Simulation summary

Ti₂V₄C₃S₃ (C2/c) / DFT (r2SCAN) / electronic density of states at the Fermi level N(EF): 0.42 per eV per atom